{"compound": "an O vacancy with 2 N in place of 2 O beside it near the interface of amorphous Al2O3 on amorphous InGaZnO4", "system": "2.0 Å into the amorphous Al2O3 from interface 1", "method": "HSE06", "remark": "one site in one model; this method missed its lab check", "A_iso(14N) of the atom with the highest spin population, q = +1 [MHz]": 30.2}
{"compound": "oxygen-vacancy–nitrogen complex near the amorphous SiO₂/amorphous InGaZnO₄ interface (model no. 2)", "system": "a-InGaZnO₄ side of interface 1, d = 3.2 Å", "method": "HSE06", "remark": "one site in one model; this method missed its lab check", "A_iso(14N) of the atom with the highest spin population, q = 0 [MHz]": 34.3}